Computed values

| Crystal | Space group | Case | Method | Result |
|---|---|---|---|---|
| cubic Laves phase lanthanum dialuminide | - | substitutional Ga impurity at the Al site, 1 in 16 | HSE06 hybrid DFT | substitutional energy -0.2 eV |
| IrV₂Ti(110) slab | Ama2 | 5.9 Å film | PET-OMAD-S (machine-learned potential) | surface energy 2.9 J m⁻² |